Simulation summary

With r2SCAN, we obtain for ordered Sr₁.₅Ca₀.₅ZnN₂ [No. 38] (remark: doubtful: it includes the strain energy of another functional's geometry) an excess enthalpy over a mechanical mixture of I4/mmm Ca₂ZnN₂ and I4/mmm Sr₂ZnN₂ of 20.20 meV per atom.